Computed values

Task: estimate the B2GP-PLYP-D3(BJ)//ωB97X-D3(BJ) result for the reaction BCl2I(g) + e⁻ → BCl2⁻(g) + I(g) (remark: not checked against measurements).
Answer: thermochemical threshold energy at 0 K 2.16 eV

Q: What does r2SCAN-D4//ωB97X-D3(BJ) give for the gas-phase dissociative electron attachment e⁻ + ReO2Cl → ReO2 + Cl⁻ (remark: not checked against measurements)?
A: The thermochemical threshold energy at 0 K is 1.23 eV.

Task: estimate the PBE0-D3(BJ)//ωB97X-D3(BJ) result for the gas-phase dissociative electron attachment e⁻ + AlCl2(NMe3) → AlCl2⁻ + NMe3 (remark: not checked against measurements).
Answer: thermochemical threshold energy at 0 K -0.81 eV

Task: estimate the PBE0-D3(BJ)//ωB97X-D3(BJ) result for the gas-phase DEA reaction TaCl4I + e⁻ → TaCl3I + Cl⁻ (remark: not checked against measurements).
Answer: thermochemical threshold energy at 0 K 0.07 eV

Q: What does B2GP-PLYP-D3(BJ)//ωB97X-D3(BJ) give for I atom loss on electron ionization of gaseous PtI4 leaving a rearranged PtI3⁺ cation and 2 free electrons (remark: not checked against measurements; a ground state's spin is unsure)?
A: The thermochemical threshold energy at 0 K is 10.10 eV.

Task: estimate the PBE0-D3(BJ)//ωB97X-D3(BJ) result for the gas-phase dissociative electron attachment e⁻ + PhSH → C6H5S (SMILES [S]c1ccccc1) + H⁻ (parent molecule: benzenethiol) (remark: not checked against measurements).
Answer: thermochemical threshold energy at 0 K 2.68 eV

Q: What does CCSD(T)//ωB97X-D3(BJ) give for the gas-phase DI channel e⁻ + VCl3I → 2e⁻ + VCl2I⁺ + Cl (remark: not checked against measurements; some of this molecule's thresholds have a large triples correction)?
A: The thermochemical threshold energy at 0 K is 11.96 eV.

Task: estimate the ωB97M-V//ωB97X-D3(BJ) result for the gas-phase dissociative electron attachment e⁻ + AlMe3(NMe3) → AlMe2(NMe3) + CH3⁻ (remark: not checked against measurements).
Answer: thermochemical threshold energy at 0 K 3.79 eV